Simulation summary

Within SCAN+rVV10, tetragonal hafnium oxide (HfO2) (P4_2/nmc) (biaxially strained by +2.4% in the (100) plane, cell otherwise fixed) is found to have a strain energy Es of 15.07 meV/atom and a half-trace of the in-plane stress tensor (compression negative) of 8.997 GPa.
monoclinic Ag3AlGa2O6 (C2/m) (+2% [001] uniaxial strain) was studied in CHGNet 0.3.0 (machine-learned potential), where its strain energy Es equals 1.936 meV/atom and its uniaxial stress (tension positive) equals 2.536 GPa.
γ′-Pt3Al (biaxially strained by +1.6% in the (110) plane, cell otherwise fixed) was studied in MEAM (force field), where its strain energy Es equals 13.25 meV/atom and its half-trace of the in-plane stress tensor (compression negative) equals 8.728 GPa.
Within r2SCAN meta-GGA, rhombohedral MgZn4Se3Te2 (R3m) ((0001) in-plane biaxial strain of -2%) is found to have a strain energy Es of 7.150 meV/atom and a half-trace of the in-plane stress tensor (compression negative) of -2.282 GPa.
tetragonal ScInAl2N4 (P-4m2) ((001) in-plane biaxial strain of +0.8%) was studied in vdW-DF-cx, where its strain energy Es equals 0.764 meV/atom and its half-trace of the in-plane stress tensor (compression negative) equals 1.203 GPa.
rhombohedral Ti2Pt2GeSi (R3m) ((0001) in-plane biaxial strain of -1%) was studied in r2SCAN meta-GGA, where its strain energy Es equals 3.559 meV/atom and its half-trace of the in-plane stress tensor (compression negative) equals -3.356 GPa.
CaSnO3 (R-3) (+2% biaxial strain in the (0001) plane) was studied in r2SCAN meta-GGA, where its strain energy Es equals 10.14 meV/atom and its half-trace of the in-plane stress tensor (compression negative) equals 5.988 GPa.
Within CHGNet 0.3.0 (machine-learned potential), orthorhombic MnAlF5 (Immm) ((100) in-plane biaxial strain of +1.6%) is found to have a strain energy Es of 3.297 meV/atom and a half-trace of the in-plane stress tensor (compression negative) of 2.493 GPa.
rhombohedral In3Al2As5 (R3m) (under uniaxial strain of +4.5% in the [0001] direction, other dimensions fixed) was studied in MACE-MPA-0 (machine-learned potential), where its strain energy Es equals 16.97 meV/atom and its uniaxial stress (tension positive) equals 4.303 GPa.
Within r²SCAN+D3(BJ), rhombohedral Sb2Te3 (R-3m) (+1.2% shear strain between [1-100] and [11-20]) is found to have a strain energy Es of 0.425 meV/atom and a shearing stress of 0.346 GPa.
Within r2SCAN meta-GGA, monoclinic Cu2CdSiSSe3 (Cm) (-0.8% [100] uniaxial strain) is found to have a strain energy Es of 0.319 meV/atom and a uniaxial stress (tension positive) of -0.609 GPa.
Within r²SCAN+rVV10, hexagonal LaFBr2 (P6_3/mmc) (-1.5% [11-20] uniaxial strain) is found to have a strain energy Es of 1.463 meV/atom and a uniaxial stress (tension positive) of -1.174 GPa.
rhombohedral In3Al2AsSb4 (R3m) ((10-10) in-plane biaxial strain of -1%) was studied in r2SCAN meta-GGA, where its strain energy Es equals 1.928 meV/atom and its half-trace of the in-plane stress tensor (compression negative) equals -1.004 GPa.
marcasite iron disulfide (Pnnm) ((001) in-plane biaxial strain of -0.75%) was studied in WC, where its strain energy Es equals 1.974 meV/atom and its half-trace of the in-plane stress tensor (compression negative) equals -2.924 GPa.
monoclinic GeSi3 (P2/m) ((010) in-plane biaxial strain of -1.5%) was studied in DFT-LDA, where its strain energy Es equals 5.767 meV/atom and its half-trace of the in-plane stress tensor (compression negative) equals -3.042 GPa.
Within r²SCAN+D3(BJ), cubic Na3TeF (Pm-3m) ((001) in-plane biaxial strain of -1.6%) is found to have a strain energy Es of 2.963 meV/atom and a half-trace of the in-plane stress tensor (compression negative) of -1.429 GPa.